DFT results

InGa3As3N (Pm), +1.2% uniaxial strain along [001] by PBEsol -> min. optical phonon freq. at Γ (imag. as negative) 50.17 1/cm
BaMgOS (P6_3mc) by PBEsol+U -> min. optical phonon freq. at Γ (imag. as negative) 52.00 1/cm, average electronic part of the relative permittivity 4.182, directionally averaged long-wavelength refractive index 2.045, double refraction (ne − no) -0.097